crystal, system, theory, remark, mean out-of-plane polar cation–anion off-centring in the bulk material [Å]
shorted thin-film capacitor of wurtzite-structured Al0.67Sc0.33N(0001) with Ti-terminated TiN(111) as top and bottom electrodes, "8 cation planes thick, ordered alloy with zigzag chains of the rarer cation, rock-salt TiN strained to fit the film, single domain, with In in place of all the outermost cations at its top interface, polarized away from the top interface", r²SCAN+rVV10, not checked against measurements, 0.50
short-circuited Re(0001)/wurtzite Zn0.67Mg0.33O(0001)/Re(0001) capacitor, "8 cation monolayers, zigzag-chain minority-cation order, hcp Re epitaxially strained to the film, single-domain state", r²SCAN+rVV10, not checked against measurements, 0.61